Simulation summary

With DFT (r2SCAN), we obtain for HfO2 in P21/c (baddeleyite structure, axes a < b < c, β = 100°, in shear on (101) along [010], other stresses relaxed) a d(Hf–O) of the most stretched bond at shear strain γ = 0% of 2.239 angstrom, a d(Hf–O) of the most stretched bond at shear strain γ = 1.4% of 2.256 angstrom, a d(Hf–O) of the most stretched bond at shear strain γ = 3.5% of 2.285 angstrom, a d(Hf–O) of the most stretched bond at shear strain γ = 7% of 2.344 angstrom, a d(Hf–O) of the most stretched bond at shear strain γ = 10.5% of 2.417 angstrom and a d(Hf–O) of the most stretched bond at shear strain γ = 14% of 2.523 angstrom.